DFT results

formula & symmetry & functional & elastic modulus c$_{11}$ [GPa] & elastic modulus c$_{12}$ [GPa] & elastic modulus c$_{13}$ [GPa] & elastic modulus c$_{22}$ [GPa] & elastic modulus c$_{23}$ [GPa] & elastic modulus c$_{33}$ [GPa] \\
\hline
orthorhombic Ba$_{3}$(CN$_{2}$)$_{2}$ & Immm & r2SCAN & 79.5 & 33.4 & 18.3 & 73.2 & 21.5 & 84.1 \\